{"formula": "Ti₂Ga₀.₇₅Ge₀.₂₅C", "sg": "P6₃/mmc", "case": "disordered solid solution", "xc": "r²SCAN", "enthalpy of formation [eV/atom]": -0.9}